Calculated properties

In2CdGeSe4 (I-42m) | r2SCAN (remark: doubtful: the gap is so narrow that the bands may be inverted) | hole mass (harmonic mean over directions) 0.493 m_e
La2Ni2Sn (P2/m) | PBEsol | volume 21.9 Å³/atom
CsInBr3 (R-3), (10-10) surface plane, film thickness 7.0 Å | HSE06 | calculated smallest direct gap 2.073 eV
Ba4PdZn3 (Pmm2), neutral Zn vacancy (site 2 of 3), 32-atom cell | WC | density of states within about 0.4 eV of the Fermi level 0.782 states/eV per atom